DFT results

Q: What does N12 give for a neutral vacancy on the Pt sublattice (VPt) in lithium platinum fluoride Li2PtF6 [No. 136] (36-atom supercell)?
A: The total magnetic moment per cell is 3.999 μ_B and the highest spin magnetic moment among all atomic sites is 0.484 μ_B.

Task: estimate the hybrid DFT (HSE06) result for a neutral Ru-on-Ni antisite in RuPt2NiAl4 [I4/mmm] (32-atom cell, from the pure elements) (remark: doubtful: it includes the strain energy of another functional's geometry).
Answer: defect formation energy -0.96 eV

Task: estimate the evGW0@r2SCAN result for a neutral Te interstitial in CdZn4Te5 [Cm] (30-atom cell).
Answer: calculated maximum bandgap in the neighbourhood of the Fermi energy 1.898 eV and calculated energy separation between the highest filled and lowest empty states 1.898 eV

Task: estimate the DFT (r2SCAN) result for Ag substituting for Mg in chalcopyrite MgSiP2 [I-42d] (1 in 10).
Answer: cell parameter a 5.733 Å, lattice constant c 10.10 Å, average bond length at the dopant site (4 nearest neighbors) 2.509 Å and relative change in mean atomic volume -0.487 %